Crystal  Symmetry  Theory  Result
CsCuBe2F8  R-3, No. 148  r2SCAN  shortest Be–F distance 1.49 Å; shortest Cu–F distance 1.89 Å; shortest Cs–F distance 3.01 Å
Tl4SiSe4  C2/c, No. 15  r2SCAN+rVV10  shortest Si–Se distance 2.28 Å; shortest Tl–Se distance 3.01 Å
MnBr2F8  P-1, No. 2  r2SCAN+rVV10  shortest Mn–F distance 1.77 Å; shortest Br–F distance 1.85 Å
Pd6CuZn2  Fmmm  r2SCAN  shortest Pd–Zn distance 2.56 Å; shortest Pd–Cu distance 2.59 Å